Computed values

the cluster-model (Si10, H-capped, (100)-like) edge SiH(OH)-Si bond under oxidation by peracetic acid (PAA) with HF in aqueous solution (3 additional explicit waters, 1 M preassociated etchant, alternative (not the lowest) path, multistep oxidation) was studied in PBE0-D3(BJ)/SMD//B3LYP-D4 (remark: this method missed its lab check), where its effective activation Gibbs energy at 25 °C (maximum rise above the lowest preceding minimum, reactants included) equals 78.8 kJ mol⁻¹.
an MFM capacitor at 0 V (ferroelectric: Pca21 Hf0.5Zr0.5O2 (001), both electrodes: Si-terminated CoSi2 (001)) (8 cation planes thick, ordered alloy, fluorite-type CoSi2 strained to fit the film, abrupt single-domain model, polarization counted from cubic fluorite, with 1/2 O removed and 1/2 F added for each outermost cation at its top interface, polarized toward the top interface, at the interface that the polarization points toward) was studied in r²SCAN+rVV10 (remark: not checked against measurements; the electrode is strained by up to 5.1%), where its interfacial O–Si contact density (O in the film, Si in the electrode) equals 3.8 per nm², its shortest contact distance between film O and electrode Si atoms equals 1.76 Å, its interatomic distance averaged over O(film)···Si(electrode) contacts equals 1.76 Å, its interfacial Hf–Si contact density (Hf in the film, Si in the electrode) equals 15.1 per nm², its shortest contact distance between film Hf and electrode Si atoms equals 2.77 Å and its interatomic distance averaged over Hf(film)···Si(electrode) contacts equals 3.00 Å.
a missing O atom near the SiO2-on-4H-SiC interface on the polar faces (model 3) (3.1 Å into amorphous SiO2 from interface 2 (C face, (000-1), of 4H-SiC), site bonded to 2 Si) was studied in HSE06 (remark: one site in one model; shallow levels aren't counted), where its stable charge state across the 4H-SiC band gap equals 0.00 e.
A Si atom (bonded to 3 O at 1.62 to 1.68 Å and 1 Si at 2.60 Å; 1.4 Å from the defect's centre; 3.2 Å into the amorphous SiO2 from the interface) at an O vacancy (charge 0; 3.4 Å into the amorphous SiO2 from the interface) in a stack of monoclinic HfO2(001) on amorphous SiO2 was studied in HSE06 ΔSCF (remark: atoms' shifts narrowly missed their lab check; one small model of the interface; the frozen core made Si's shifts 12% too large in test molecules), where its change in the same atom's Si 2p binding energy on introducing the defect equals -0.65 eV.
V_As near the interface of coherently strained Al0.25Ga0.75As on GaAs(001) (d_int = 5.0 Å in Al0.25Ga0.75As (interface #1), 1NN shell: 1 Al, 3 Ga) was studied in HISS (remark: one site in one model; the defect moves or rebonds away from this site; includes a wider rearrangement of the stack; not converged with the cell's size; the same calculation in HSE06 missed its lab check), where its effective correlation energy U (negative for negative-U behavior), charge state -2 equals -0.46 eV.
Interstitial F diffusion in Ta4N3 (tantalum nitride) (I4/mmm, no. 139) (F kicks out N and occupies its site en route, highest-energy saddle for three-dimensional diffusion, (3 Ta + 3 N)-coordinated F, host N displaced off-site) was studied in r2SCAN (remark: rough, from a coarse k-mesh), where its defect relaxation volume equals 15.6 Å^3.
an intermediate of the gas-phase ligand exchange NiH(tmeda)Cl + BH3 → NiH2(tmeda) + BH2Cl (triplet, with both the old and the new bonds; tmeda: tetramethylethylenediamine) was studied in PW6B95-D3(BJ)//ωB97X-D3(BJ) (remark: not checked against measurements; a ground state's spin is unsure), where its ΔH(298 K) relative to separated reactants equals -98.8 kJ mol⁻¹.
Within r²SCAN on r²SCAN+rVV10 geometries, a surface Hf atom (bonded to 6 O, and to F of the adsorbate; 1.8 Å below the adsorbate-free surface's top heavy atom) beside intact adsorbed SF4 on hydroxylated monoclinic HfO2(-111) surface (2.3 terminal OH/nm², 2.3 bridging OH/nm²) (surface coverage 0.76 nm⁻²) (remark: partly dissociated, with a bond stretched by over 18%; at best metastable, as a reacted form is lower) is found to have a Hf Bader charge (ground state) of 2.70 e and a Bader charge of Hf with the core hole (hole charge included) of 2.85 e.
interstitial H at the Σ5 (310)[001] symmetric tilt grain boundary in rock-salt TiN (one solute atom per 0.57 nm²) was studied in RPBE (remark: not checked against measurements), where its effect of solute on work of separation, per solute atom, Rice-Wang (positive = cohesion-enhancing, negative = embrittling), ground-state solute site on either fracture surface equals -0.59 eV.
polar orthorhombic (Pca21) HfO2 with N on 3.12% of the anion sites and F on 3.12% of the anion sites (Hf32O60N2F2 cell at zero stress, most favorable ferroelectric switching path found without constraints in 32 formula units) was studied in HSE06 on r²SCAN+rVV10 geometries (remark: not checked against measurements), where its polarization switching barrier equals 70.8 meV per formula unit.
A free-standing (10-11) slab, 0.63 nm thick, of Re (P63/mmc, no. 194) (thickness 6 atomic layers, two Re-terminated surfaces, each cut 0.35 Å above the underlying layer, T = 300 K, I ∥ [1-210]) was studied in PBEsol + non-self-consistent spin-orbit coupling on rescaled r²SCAN geometries (remark: not checked against measurements), where its width-normalised Sharvin conductance GSh/W equals 10.3 G₀/nm, its ballistic conductance per unit area equals 1.27 ×10¹⁵ S/m², its (G_bal/A)/(G_bal/A)_bulk equals 1.31 and its relative conductivity σ/σ_bulk (constant-τ approximation, same τ for both) equals 1.09.
Within ωB97M-V/SMD//B3LYP-D4 with 12 explicit outer waters, the uncharged aqueous species [Ti(C6H13NO3)(OH)2] (octahedral, singlet, ligand bound by 2 alcohol O, 1 alcohol OH and 1 amine N, protonated at coordinated alcohol O; ligand, in any protonation state: triethanolamine) is found to have a summed IAO partial charge of the outer waters of -0.13 e.
A Ge dopant on a Ru site in RuSi (ruthenium silicide) (Pm-3m, no. 221) (rich limits from the elemental reference phases or the onset of spontaneous vacancy formation, neglecting secondary compound phases) was studied in optB86b-vdW on r²SCAN geometries (remark: not checked against measurements; may not be converged with the cell's size), where its dissolution energy of Ge from bulk Ge (Ru-rich) equals 4.08 eV and its dissolution energy of Ge from bulk Ge (Si-rich) equals 3.48 eV.
Within ωB97M-V//ωB97X-D3(BJ), the gas-phase channel e⁻ + TeH[N(SiMe3)2] → TeH⁺ + N(SiMe3)2 + 2 e⁻ (hmds: bis(trimethylsilyl)amido) (remark: not checked against measurements) is found to have a thermodynamic threshold (T = 0 K) of 11.34 eV.
a near-interface Ga dangling bond with three N back-bonds at SiO2 on both polar faces of Al0.25Ga0.75N (0.6 Å into the Al0.25Ga0.75N from interface 1, the metal face, (0001), of Al0.25Ga0.75N against SiO2, total charge 0, reaction: among the atoms of Ga• + H2O, a step that breaks Ga-O and O-H and forms Al-O, Ga-H, Ga-O and Ga-O) was studied in r2SCAN (remark: one path at one site in one model; a more direct path may be much lower; may include a change elsewhere in the stack; the reactants have a lower arrangement; not checked against measurements), where its forward reaction barrier equals 1.58 eV.
An ordered monolayer of the amine C8H19N (R-NH2 → RNH2*, R = octyl) on pristine Ni(111) (5.5 × 10¹⁴ molecules/cm², 2 per cell) was studied in r²SCAN+rVV10 on rev-vdW-DF2 geometries (remark: not checked against measurements), where its φ (uncoated substrate) equals 5.02 eV.
Within PBE0-D3(BJ)//ωB97X-D3(BJ), the protonolysis reaction SiH2I2(g) + HN(CH3)2(g) → SiH2IN(CH3)2(g) + HI(g) is found to have an enthalpy of reaction at 298 K of 10.7 kJ mol⁻¹.
Within r²SCAN-D4/SMD//B3LYP-D4, the transformation of Br2 plus Zn(OH)(SH)(H2O)2 into SHBr plus ZnBr(OH)(H2O)2 under aqueous conditions (1 M undissociated species in pure water, implicit solvent only) (remark: checked against only a few measurements) is found to have a reaction Gibbs energy ΔrG at 25 °C of -97.4 kJ mol⁻¹.
The band of the O-H stretch of weakly hydrogen-bonded OH bonded to three La (the higher in wavenumber of 2 such; one mode per cell) at the reacting site after the step O-HfCl3* + H2O → O-HfCl2(OH)* + HCl (earlier: HfCl4 binds at O-H and loses Cl as HCl) on hydroxylated hexagonal La2O3(0001) with 10.0 × 10¹⁴ OH per cm² (1.2 nm² supercell) was studied in rev-vdW-DF2 (remark: one of several forms of this termination; the product may have lower forms), where its bond length averaged over the stretching bonds equals 0.977 Å.
An O atom (neighbours Zn at 1.90 Å (which has 4 O), Ga at 1.91 Å (5 O), In at 2.16 Å (5 O); 2.44 Å from the defect) at interstitial H (charge -1; as H on metal; nearest metals In at 1.9 Å, Ga at 1.9 Å, Zn at 2.0 Å, Ga at 3.1 Å and Ga at 3.3 Å) in amorphous 1:3:2 indium-gallium-zinc oxide was studied in r2SCAN (remark: not checked against measurements; a learned potential made the glass; usually not the lowest form at this charge; without the cell's charged background, about 0.2 eV higher per unit of positive charge; with the core hole its sign may differ), where its initial-state O 1s core-level binding energy shift relative to the O average in the defect-free film equals -0.81 eV and its O 1s binding energy shift without final-state effects, relative to the same atom in the absence of the defect equals -0.82 eV.
A complex of an Au substitutional and a N substitutional in diamond cubic Si (Fd-3m, no. 227) (ground-state structure at each charge state q) was studied in HSE06 (remark: the spin is unsure), where its relaxation volume in charge state 0 equals -18.0 Å^3, its rate of change of formation energy with (001) in-plane biaxial tensile strain at charge 0 equals 138 meV/%, its minimum ∂E_form/∂ε over orientations, uniaxial tension along [110] with lateral relaxation, charge state 0 equals 15 meV/% and its dE_f/dε for uniaxial stress ∥ [110] (ε > 0 in tension, q = 0, max. over orientations) equals 115 meV/%.
An In atom (neighbours O at 2.04, 2.09, 2.14, 2.16 and 2.29 Å; nearest metal In at 3.07 Å; 2.15 Å from the defect) at an O vacancy (charge +2; the missing O was bonded to 3 In; nearest metals In at 2.1 Å, In at 2.3 Å, In at 2.4 Å, In at 3.0 Å and In at 3.2 Å) in amorphous 5:1:6 indium-gallium-zinc oxide was studied in HSE06 on r²SCAN geometries (remark: such values missed their lab check, which had only other elements; a learned potential made the glass), where its ¹¹⁵In NQCC (C_Q) equals -249 MHz and its ηQ equals 0.69.
the reaction MoCp2Cl2(g) + SiH4(g) → Mo(s) + 2 CpH(g) + SiCl2(g) + H2(g) was studied in ωB97M-V with measured sublimation enthalpies (remark: this method missed its lab check), where its heat of reaction at 298 K (ΔH) equals 0.30 eV.
Within DD-PBE0 on HSE06 geometries, a complex of a Si dopant on an Al site and a vacancy on the N sublattice in wurtzite AlN (charge -1, spin 1/2, about Cs symmetry, nucleus: Al with 3 N at 1.93 to 1.95 Å, 2.71 Å from the atom with the most spin, mean of 2 alike) (remark: the isotropic part lacks core polarization) is found to have a ²⁷Al Fermi contact coupling A_iso of 313 MHz and a b(²⁷Al) = (A∥ − A_iso)/2 of 18.7 MHz.